First-principles data

* amorphous Ga2O3, Ga atom (bonded to 4 O; 3.80 Å from the defect) at interstitial H (charge +1; as a hydroxyl; nearest metals Ga at 2.3 Å, Ga at 2.3 Å, Ga at 2.8 Å, Ga at 2.8 Å and Ga at 3.2 Å): LAK on r²SCAN geometries (remark: such values missed their lab check; a learned potential made the glass) gallium-71 quadrupolar coupling C_Q 19.8 MHz